First-principles data

At the r²SCAN molecular dynamics level, the recoil ejection of GeH from the surface of Si0.5Ge0.5(100)-(2×1), with one H on each dimer atom (kick 25° from the outward normal at a random open azimuth to the group GeH as a whole, which has 2 Ge-Ge and 1 Ge-Si bonds to the surface and whose Ge lies 1.45 Å below the highest atom, 1.22 nm² cell at 0 K) (remark: not checked against measurements) shows a residual outward E$_{trans}$ of escaped GeH (est., E$_{recoil}$ = 8.49 eV) of 0.45 eV and a residual outward E$_{trans}$ of escaped GeH (est., E$_{recoil}$ = 9.638 eV) of 1.52 eV.